{"formula": "Cu2BiS3", "sg": "P21/c", "case": "+1.5% uniaxial strain along [100], other dimensions held", "xc": "revPBE+D3", "calculated band gap [eV]": 0.0}
{"formula": "iron hafnium titanium oxide Fe2HfTiO6", "sg": "R3, No. 146", "xc": "DFT (LDA)", "remark": "doubtful: the run may have ended in a false, metastable or unconverged electronic or spin state", "magnetic moment [μB/atom]": 0.4}
{"formula": "HfZrGe2O8", "sg": "Pmm2, No. 25", "xc": "DFT-PBE", "remark": "doubtful", "hole mass (harmonic mean over directions) [m_e]": 1.036}
{"formula": "tantalum niobium tungsten selenide TaNbW2Se8", "sg": "Pmm2, No. 25", "xc": "GFN1-xTB (tight binding)", "volume [Å³/atom]": 18}